First-principles data

[RPBE on rescaled r2SCAN geometries] hexagonal NbSi2 (P6_222), carbon interstitial defect, p(CH4) = p(H2) = 1 bar, assuming no compound formation (remark: not checked against measurements): log₁₀ c_eq (dissolved C atoms per host atom, T = 100 °C) = -46.7, log₁₀ c_eq (dissolved C atoms per host atom, T = 400 °C) = -23.7, log₁₀ c_eq (dissolved C atoms per host atom, T = 800 °C) = -12.7